Computed values

[LDA] trigonal TaNbC [P-3m1, No. 164], (11-20)-plane biaxial strain: -1.5%: average in-plane normal stress (+ tensile, − compressive) = -8.137 GPa
[GGA-PBEsol] hexagonal ScInO3 [P6_3/mmc, No. 194], +3% (10-10) biaxial strain, out-of-plane dimension fixed: average in-plane normal stress (+ tensile, − compressive) = 9.146 GPa
[GGA-PBE] Cd7SSe2Te4 [Cm], +1.6% biaxial strain in the (001) plane, other dimensions held: average in-plane normal stress (+ tensile, − compressive) = 1.282 GPa
[r²SCAN] orthorhombic V2GeO4F2 [Pnma, No. 62], (100)-plane biaxial strain: -2% (remark: doubtful: the run may have ended in a false, metastable or unconverged electronic or spin state): average in-plane normal stress (+ tensile, − compressive) = -2.353 GPa
[GGA-PBEsol] monoclinic InGaAs2 [Cm, No. 8], -3% (001) biaxial strain, out-of-plane dimension fixed: average in-plane normal stress (+ tensile, − compressive) = -5.002 GPa
[GGA-PBE] monoclinic HfO2 [P2_1/c, No. 14], (010)-plane biaxial strain: -1.5%: average in-plane normal stress (+ tensile, − compressive) = -4.029 GPa
[GGA-PBE] SnSi7Ge8 [Cm], +2.4% biaxial strain in the (100) plane, other dimensions held: average in-plane normal stress (+ tensile, − compressive) = 3.797 GPa
[r²SCAN] Sc2TaVO8 [I-4], +1.5% biaxial strain in the (001) plane: average in-plane normal stress (+ tensile, − compressive) = 5.682 GPa
[GGA-PBEsol] CrPt2CoO4 [C2/m], -1.5% biaxial strain in the (001) plane: average in-plane normal stress (+ tensile, − compressive) = -6.824 GPa
[GGA-PBEsol] Ge2BiSbTeSe4 [Cm], -2.4% biaxial strain in the (100) plane: average in-plane normal stress (+ tensile, − compressive) = -3.139 GPa
[GGA-PBEsol] monoclinic Ge2SiN4 [Cc, No. 9], (100)-plane biaxial strain: -1.5%: average in-plane normal stress (+ tensile, − compressive) = -6.201 GPa
[GGA-PBEsol] trigonal Sn2GeSeTe2 [P-3m1, No. 164], +1.6% (0001) biaxial strain, out-of-plane dimension fixed: average in-plane normal stress (+ tensile, − compressive) = 1.736 GPa
[LDA] 4H-Ge, (0001)-plane biaxial strain: +2.25%: average in-plane normal stress (+ tensile, − compressive) = 3.384 GPa
[rev-vdW-DF2] trigonal Mo4SSeTe6 [P3m1, No. 156], +3% (10-10) biaxial strain, out-of-plane dimension fixed: average in-plane normal stress (+ tensile, − compressive) = 2.545 GPa
[GGA-PBEsol] rhombohedral Yb2RbTlS2Se2 [R3m, No. 160], (0001)-plane biaxial strain: -1.2%: average in-plane normal stress (+ tensile, − compressive) = -0.844 GPa
[GGA-PBE] rhombohedral Zn2SnGeO6 [R3, No. 146], (0001)-plane biaxial strain: +3%: average in-plane normal stress (+ tensile, − compressive) = 10.21 GPa
[r²SCAN] tetragonal NaPb3 [P4/mmm, No. 123], (110)-plane biaxial strain: -1.5%: average in-plane normal stress (+ tensile, − compressive) = -0.448 GPa
[AM05] cubic MgYAuPb [F-43m, No. 216], (001)-plane biaxial strain: +1%: average in-plane normal stress (+ tensile, − compressive) = 0.511 GPa
[PBE+D3(BJ)] rhombohedral Ga4AsSb3 [R3m, No. 160], (0001)-plane biaxial strain: +4.5%: average in-plane normal stress (+ tensile, − compressive) = 4.442 GPa
[GGA-PBEsol] rhombohedral Cd5Zn2SSe6 [R3m, No. 160], (10-10)-plane biaxial strain: +4.5%: average in-plane normal stress (+ tensile, − compressive) = 3.515 GPa
[GGA-PBEsol] orthorhombic HfMoSi [Pnma, No. 62], (001)-plane biaxial strain: +3%: average in-plane normal stress (+ tensile, − compressive) = 10.38 GPa
[GGA-PBE] BaSrTi2O6 [Amm2], +3% biaxial strain in the (001) plane, other dimensions held: average in-plane normal stress (+ tensile, − compressive) = 9.311 GPa
[r²SCAN] rhombohedral BaSnF6 [R-3, No. 148], (0001)-plane biaxial strain: +1.5%: average in-plane normal stress (+ tensile, − compressive) = 1.424 GPa
[GGA-PBE] orthorhombic Mn6Pt5Cu [Pmmm, No. 47], (010)-plane biaxial strain: -1.6% (remark: doubtful): average in-plane normal stress (+ tensile, − compressive) = -1.745 GPa
[GGA-PBEsol] Cu3Se2Te [P3m1], +2% biaxial strain in the (0001) plane (remark: doubtful): average in-plane normal stress (+ tensile, − compressive) = 2.620 GPa
[GGA-PBEsol] SiGe5N8 [I-4], +1.5% biaxial strain in the (001) plane, other dimensions held: average in-plane normal stress (+ tensile, − compressive) = 6.392 GPa
[GGA-PBE] monoclinic Ge2Sb2Te5 [Cm, No. 8], (001)-plane biaxial strain: +2%: average in-plane normal stress (+ tensile, − compressive) = 1.444 GPa
[GGA-PBEsol] monoclinic GeSi2N4 [P2_1/m, No. 11], (001)-plane biaxial strain: -1%: average in-plane normal stress (+ tensile, − compressive) = -4.222 GPa
[GGA-PBEsol] Cd2Ta2O7 [Fd-3m], -3% biaxial strain in the (001) plane: average in-plane normal stress (+ tensile, − compressive) = -9.516 GPa
[GGA-PBEsol] rhombohedral Zn2SeTe [R3m, No. 160], +2.4% (0001) biaxial strain, out-of-plane dimension fixed (remark: doubtful): average in-plane normal stress (+ tensile, − compressive) = 2.882 GPa
[GGA-PBEsol] CrWN2 [P-6m2], -1.5% biaxial strain in the (0001) plane (remark: doubtful): average in-plane normal stress (+ tensile, − compressive) = -11.94 GPa
[GGA-PBEsol] tetragonal HfTa2Nb2N5 [I4mm, No. 107], (001)-plane biaxial strain: +0.75%: average in-plane normal stress (+ tensile, − compressive) = 5.865 GPa